Calculated properties

Within ωB97M-V/C-PCM//B3LYP-D4, the aqueous cleavage of the B-N bond of B(NH2)(OH)-NHB(NH2)2 (a cluster model of boron nitride) by water (3 further explicit waters, in pure water, associative path) (remark: this method missed its lab check; the change with temperature is unreliable) is found to have a log10 k (Eyring, per bond, k in s⁻¹, 80 °C, pure water) of -2.1 and a log10 k (Eyring, per bond, k in s⁻¹, 160 °C, pure water) of -1.2.
Within PBEsol on rescaled r2SCAN geometries, an additional H atom in a-Ru37Ta37N26 (one cell, deepest site, nearby atoms: Ta 1.88 Å, Ta 2.00 Å, N 2.40 Å, ZPE omitted) (remark: not checked against measurements; a learned potential made the glass) is found to have a solution energy E_sol at the lowest-energy site (per atom, referenced to H2 gas) of -0.53 eV.